First-principles data

MgCd4S5 (R3m, no. 160), biaxially strained by -3.6% in the (11-20) plane / r2SCAN (remark: without LO-TO splitting) / ω_max(Γ) 386 cm^-1